First-principles data

one silver atom incorporated substitutionally on the titanium sublattice 4.5 Å beneath the C49-TiSi₂(021) surface terminated by silicon, lattice parameters a < c < b
functional: r2SCAN+rVV10 on rescaled rev-vdW-DF2 geometries
remark: the same calculation in rev-vdW-DF2 missed its lab check on pure metals; the real surface would probably be partly covered by its own adatoms
reaction energy ΔE for host + Ag(s) → Ag-substituted host + Ti(s): 4.48 eV

Rh_Mo in MoSi₂(101̄1) (hexagonal, Si termination, site depth 1.2 Å)
functional: RPBE on rescaled rev-vdW-DF2 geometries
remark: the same calculation in rev-vdW-DF2 missed its lab check on pure metals
reaction energy ΔE for host + Rh(s) → Rh-substituted host + Mo(s): -0.37 eV
segregation energy ΔE_seg referenced to a like site 4.6 Å beneath the surface (negative values favour this site): -0.70 eV